DFT results

Compound & Symmetry & System & Theory & Result \\
\hline
HfZr5C3N3 & P3m1 & on the lattice of HfNb5C3N3 & HSE06 & average DOS within approximately ±0.4 eV of the Fermi level 0.172 states/eV per atom \\
NbW$_{3}$Si$_{8}$ & Pmmm & - & AM05 & average DOS within approximately ±0.4 eV of the Fermi level 0.220 states/eV per atom \\
NiPt2Cu2Ga & P2/m & - & r2SCAN & average DOS within approximately ±0.4 eV of the Fermi level 0.471 states/eV per atom; maximum zone-centre phonon frequency ω$_{max}$ of the modelled cell 248.5 cm-1; energy relative to the composition-weighted average of Ni$_{3}$Cu$_{2}$Ga and Pt$_{3}$Cu$_{2}$Ga in their Cmmm forms -21.05 meV per atom \\
Pt9CdIn2 & P-3m1 & - & LDA & average DOS within approximately ±0.4 eV of the Fermi level 0.757 states/eV per atom \\
Zr$_{2}$TaRu$_{6}$Al$_{3}$ & Cmmm & constrained to the Zr$_{2}$TaRu$_{6}$In$_{3}$ lattice & mBEEF & average DOS within approximately ±0.4 eV of the Fermi level 0.435 states/eV per atom \\
HfCo$_{2}$Al & I4/mmm & - & HSEsol & average DOS within approximately ±0.4 eV of the Fermi level 0.320 states/eV per atom; spin polarization near E$_{F}$ 44.57 %; largest atomic spin magnetic moment 0.991 Bohr magnetons \\
CaCu$_{2}$In & Pmma & - & HSE12s & average DOS within approximately ±0.4 eV of the Fermi level 0.332 states/eV per atom \\
Sr2Ag4Ga2SnSi & C2 & - & r2SCAN & average DOS within approximately ±0.4 eV of the Fermi level 0.373 states/eV per atom; maximum zone-centre phonon frequency ω$_{max}$ of the modelled cell 251.9 cm-1 \\
HfMoZrCN$_{2}$ & Cmcm & - & HSE06 & average DOS within approximately ±0.4 eV of the Fermi level 0.434 states/eV per atom \\
Ca$_{3}$FeNb$_{2}$O$_{9}$ & P$\bar{3}$m1 & - & MS0 & average DOS within approximately ±0.4 eV of the Fermi level 0.306 states/eV per atom; spin polarization near E$_{F}$ 12.04 %; largest atomic spin magnetic moment 2.332 Bohr magnetons \\
Zr$_{3}$Nb$_{2}$TiN$_{6}$ & P3m1 & - & PBEsol & average DOS within approximately ±0.4 eV of the Fermi level 0.331 states/eV per atom; G$_{VRH}$ 162.0 GPa; polycrystalline Young's modulus (Hill) 409.5 GPa; C$_{11}$ 533.2 GPa; C$_{12}$ 161.6 GPa; C$_{13}$ 157.8 GPa \\
Ir$_{2}$ZnZr & I4/mmm & - & PBEsol & average DOS within approximately ±0.4 eV of the Fermi level 0.236 states/eV per atom; maximum zone-centre phonon frequency ω$_{max}$ of the modelled cell 242.3 cm-1 \\